Computed values

| Formula | System | Method | Remark | Total cross section for ionization by electron impact at 50 eV [Å²] | Total cross section for ionization by electron impact at 70 eV [Å²] | Total cross section for ionization by electron impact at 100 eV [Å²] | Total cross section for ionization by electron impact at 200 eV [Å²] | Total cross section for ionization by electron impact at 500 eV [Å²] | Total cross section for ionization by electron impact at 1000 eV [Å²] |
|---|---|---|---|---|---|---|---|---|---|
| gaseous Sc(NMe2)3 | name: tris(dimethylamido)scandium | binary-encounter-Bethe (BEB) theory on G0W0 levels//ωB97X-D3(BJ) | not checked against measurements | 29.6 | 31.1 | 30.1 | 23.8 | 13.9 | 8.41 |